Task: estimate the LAK result for Cd5S2SeTe2 (I-4m2).
Answer: computed band gap 1.02 eV

Q: What does HSE06@PBE give for germanium nitride (Fd3̄m) (using the Si₃N₄ cell parameters)?
A: The computed band gap is 4.08 eV.